Calculated properties

rMS-RPBEl run on delta-Ni2Al3 (No. 164), shear strain of +2.25% between the [1-100] and [0001] directions finished: density of states within about 0.2 eV of the Fermi energy = 0.262 states/eV per atom, strain energy per atom = 1.927 meV atom⁻¹, shear stress = 2.057 GPa
SevenNet-0 (machine-learned potential) run on AlScCs2C4O12 (No. 2) finished: formation energy from the elements = -2.1 eV/atom
r2SCAN+D3(BJ) run on Pt2NbSe6 (No. 12) finished: density = 7.859 g/cm³, mean nearest-neighbor separation = 2.529 Å, lattice parameter along the a axis = 13.27 Å, b-axis lattice constant = 3.667 Å, c-axis lattice parameter = 8.613 Å, conventional-cell β = 105.3 °
GLLB-SC run on TiHf2SiO8 (No. 35), (001) in-plane biaxial strain of -1% finished: computed lowest direct bandgap = 4.356 eV
r2SCAN meta-GGA run on pyrochlore Pt2Lu2O7, (111) in-plane biaxial strain of -3.6% finished: volume per atom = 11 Å3/atom
DFT (PBEsol) run on AlPu3 (No. 99), (001) in-plane biaxial strain of +3.6% finished: volume per atom = 20 Å3/atom
r2SCAN meta-GGA run on In3Pd2Y3 (No. 189), (0001) in-plane biaxial strain of -2.4% finished: ε⊥ (normal to the (0001) plane) = 3.437 %
r2SCAN meta-GGA run on HgAg2GeSeTe3 (No. 39), ordered Cm structure with 42% unlike-atom pairs finished: density = 6.411 g/cm³, mean nearest-neighbor separation = 2.610 Å, lattice parameter along the a axis = 8.838 Å, b-axis lattice constant = 8.927 Å, c-axis lattice parameter = 12.49 Å
PET-OMAD-S (machine-learned potential) run on Zr2AuAg (Pmma) finished: lowest optical-branch frequency at the BZ center (negative for an imaginary mode) = 51.23 cm^-1
HSE12 run on InSnO3 (P-31m), -2.4% biaxial strain in the (0001) plane, other dimensions held finished: computed lowest direct bandgap = 3.334 eV, median optical transition energy E_med = 8.850 eV
HISS run on ordered CdSe0.125Te0.875 (No. 25) finished: volume per atom = 34 Å3/atom
r2SCAN meta-GGA run on In2PdAgZr2Mg2 (No. 115) finished: density of states within about 0.2 eV of the Fermi energy = 0.379 states/eV per atom
r2SCAN+rVV10 run on vanadium-gallium (V3Ga) (No. 194) finished: volume per atom = 14 Å3/atom
DFT (PBEsol) run on Ni7Fe (No. 187) finished: formation energy from the elements = 0.0 eV/atom
DFT (PBEsol) run on K2GeI4 (No. 139) finished: lowest optical-branch frequency at the BZ center (negative for an imaginary mode) = -25.31 cm^-1
MACE-MPA-0 (machine-learned potential) run on cobalt monoboride (CoB) (No. 141), (001) in-plane biaxial strain of -0.5% finished: strain energy per atom = 0.521 meV atom⁻¹, average in-plane stress (tensile positive) = -2.128 GPa